First-principles data

formula; space group; theory; remark; mixing energy relative to Ag6Al and Pd6Al in the R-3 structure [meV/atom]
AlPd4Ag2; P1; DFT-HSE06; doubtful: it includes the strain energy of another functional's geometry; -71.44